[HISS] diamond cubic Si [Fd-3m], Zn on Si's site next to interstitial Si, net spin 1 μB at charge +1 and 0 μB at charge 0 (remark: it has rearranged away from the named sites): configuration-coordinate difference ΔQ between the q = +1 and q = 0 equilibrium geometries = 0.26 amu^½ Å, largest atomic displacement between the +1 and 0 charge states = 0.01 angstrom
[DFT-HSE06] monoclinic HfO2 [P21/c], C on O's site next to Si on Hf's site, on the O site with 3 Hf neighbours at a mean 2.08 Å, net spin 1 μB at charge +3 and 0 μB at charge +2 (remark: it has rearranged away from the named sites): configuration-coordinate difference ΔQ between the q = +3 and q = +2 equilibrium geometries = 2.70 amu^½ Å, largest atomic displacement between the +3 and +2 charge states = 0.25 angstrom
[DFT-HSE06] wurtzite GaN [P63mc], S_N–Mn_Ga center, net spin 3 μB at charge +2 and 4 μB at charge +1 (remark: the pair isn't bound at some charges): configuration-coordinate difference ΔQ between the q = +2 and q = +1 equilibrium geometries = 1.62 amu^½ Å, largest atomic displacement between the +2 and +1 charge states = 0.13 angstrom
[HISS] 4H-SiC [P63mc], P on C's site next to P on Si's site, on the hexagonal site of C and the quasi-cubic site of Si, net spin 1 μB at charge +1 and 0 μB at charge 0 (remark: one charge is never the lowest (negative U)): configuration-coordinate difference ΔQ between the q = +1 and q = 0 equilibrium geometries = 1.65 amu^½ Å, largest atomic displacement between the +1 and 0 charge states = 0.27 angstrom